DFT results

A Co atom (bonded to 4 C and Co, and to Ru and Al of the surface) of intact adsorbed dicobalt hexacarbonyl tert-butylacetylene on clean RuAl(110) surface (adsorption density 1.00 nm⁻²) was studied in RPBE ΔSCF on r2SCAN+rVV10 geometries (remark: its lab check passed, but had no case like this; partly dissociated, with a bond stretched by over 18%; its calibration, in a metal, may not carry over; at best metastable, as a reacted form is lower; less sure for a transition metal in a compound), where its Co 2p3/2 core-level binding energy relative to E_F (calibrated against one experimental peak) equals 778.69 eV.

A surface Co atom (bonded to H and 7 Si, and to C of the adsorbate; 0.4 Å below the adsorbate-free surface's top heavy atom) beside intact adsorbed NiCp2 on bare CoSi2(111), ending in a Si-Co-Si trilayer (coverage 0.91 per nm²) was studied in r2SCAN ΔSCF on r2SCAN+rVV10 geometries (remark: its lab check passed, but had no case like this; partly dissociated, with a bond stretched by over 18%; its calibration, in a metal, may not carry over), where its Co 2p3/2 core-level binding energy relative to E_F (calibrated against one experimental peak) equals 778.45 eV.